We ran r²SCAN+rVV10 on K4HfS4 (P-1) and found that its conduction-band density-of-states effective mass is 0.56 m_0, its conduction-band effective DOS at 300 K is 1.1e+19 cm⁻³, its E$_{CB2}$ − E$_{CB1}$ is 0.23 eV, its m$_{h}$ is 9.2 m_0, its m$_{h}$* (DOS) is 10 m_0 and its N$_{v}$ at 300 K is 8.5e+20 cm⁻³.